First-principles data

According to RPA@r2SCAN, tetragonal AlKSe2 (space group I-42d) has an E_form of -1.3 eV per atom. According to r2SCAN, monoclinic Ag2GeHgS3Se (space group Cm) has an E_form of -0.3 eV per atom. At the HSE06 level, In3Al2GaSb6 (space group P31m) shows an E_form of -0.2 eV per atom. At the PBEsol level, hexagonal CsO2Y (space group P63/mmc) shows an E_form of -2.7 eV per atom. According to PBEsol, NbTi5C6 (space group P-3m1) has an E_form of -0.9 eV per atom. At the HSE06 level, MgCd2ZnTe4 (space group R3m) shows an E_form of -0.7 eV per atom. At the LDA level, orthorhombic IrYZn (space group Cmcm) (remark: doubtful: it includes the strain energy of another functional's geometry) shows an E_form of -0.7 eV per atom. At the MACE-MPA-0+D3(BJ) (machine-learned potential) level, rhombohedral Li7O6Ta (space group R3) shows an E_form of -2.4 eV per atom. According to vdW-DF3-opt1, MgLi2SbS4 (space group I-42m) has an E_form of -1.0 eV per atom. At the LDA level, trigonal AgLaLi2P2 (space group P-3m1) shows an E_form of -0.9 eV per atom. At the r2SCAN level, trigonal AsGaSr (space group P3m1) shows an E_form of -0.8 eV per atom. According to TPSS, tetragonal BNaO4Ti (space group I-4) (remark: doubtful: it includes the strain energy of another functional's geometry) has an E_form of -2.6 eV per atom.